TaRhTe3S, atomically thin sheet | DFT-PBE | enthalpy of mixing from the two-dimensional end members TaRhTe4 and TaRhS4 of the same structure type: -33.84 meV per atom